Calculated properties

Pd<sub>3</sub>InSn<sub>2</sub> in P-6m2 (P = 3 GPa) was studied in HSE06 hybrid DFT, where its computed band gap equals 0.0 eV.
InScZnO<sub>4</sub> in R3m ((0001) in-plane biaxial strain of -1%) was studied in revTPSS, where its mean electron mass equals 0.25 electron masses.